Simulation summary

Q: What does r2SCAN meta-GGA give for InTaTi2 [P4/mmm, tetragonal]?
A: The L* (CIELAB colour) is 77, the a* coordinate in CIELAB color space is -3, the b* value is 3 and the C* is 4.